Computed values

| compound | symmetry | method | result | experimental value |
|---|---|---|---|---|
| Sr₅Ta₄O₁₅ | P3̄m1 | r2SCAN meta-GGA | ρ 7.27 g/cm3; energy relative to competing phases 14 meV per atom; E_coh per atom 6.79 eV per atom | - |
| NbBe₃ | R3̄m | r2SCAN meta-GGA | ρ 4.74 g/cm3; energy relative to competing phases -39 meV per atom; E_coh per atom 4.72 eV per atom; D(E_F) 0.29 per eV per atom | density = 4.726 g/cm³ (X-ray density) |
| CuAlP2S6 | P21/c | r2SCAN meta-GGA | ρ 2.76 g/cm3; energy relative to competing phases -4 meV per atom; E_coh per atom 3.75 eV per atom | - |
| NaHgGe | P21/c | r2SCAN meta-GGA | ρ 6.98 g/cm3; energy relative to competing phases 63 meV per atom; E_coh per atom 1.95 eV per atom; D(E_F) 0.13 per eV per atom | - |
| Y₆C₂N | C2/m | r2SCAN+rVV10 | ρ 4.76 g/cm3; energy relative to competing phases 21 meV per atom; E_coh per atom 5.86 eV per atom; D(E_F) 0.54 per eV per atom | - |
| half-Heusler MnCoSb | F4̄3m | r2SCAN meta-GGA | ρ 7.83 g/cm3; energy relative to competing phases 50 meV per atom; E_coh per atom 3.62 eV per atom; D(E_F) 0.68 per eV per atom | - |
| Ti₂ZnB₂ | Cmmm | GGA-PBEsol | ρ 5.56 g/cm3; energy relative to competing phases -10 meV per atom; D(E_F) 0.30 per eV per atom | - |
| InGa₂₆N₂₇ | Fm3̄m | r2SCANh | ρ 7.54 g/cm3; energy relative to competing phases 480 meV per atom | - |
| Fe₄Co | C2/m | r2SCAN meta-GGA | ρ 8.14 g/cm3; energy relative to competing phases 8 meV per atom; E_coh per atom 4.78 eV per atom; D(E_F) 0.48 per eV per atom | - |
| Ba₈AgZn₇(CO₃)₈F₁₆ | P6̄ | r2SCAN meta-GGA | ρ 5.04 g/cm3; energy relative to competing phases 9 meV per atom; E_coh per atom 5.21 eV per atom | - |
| FeAl6 | Cmcm | revTPSS | ρ 3.51 g/cm3; D(E_F) 0.34 per eV per atom | density = 3.407 g/cm³ (X-ray) |
| Sr23PtNb4O32 | Pm | r2SCAN meta-GGA | ρ 4.96 g/cm3; E_coh per atom 5.66 eV per atom | - |